NiF3 (nickel trifluoride) [#15]; r2SCAN+U; atomic volume: 10.7 A^3/atom
SbAsTe2I2 [Cm]; r2SCAN+rVV10; formation energy from the elements: -0.19 eV atom⁻¹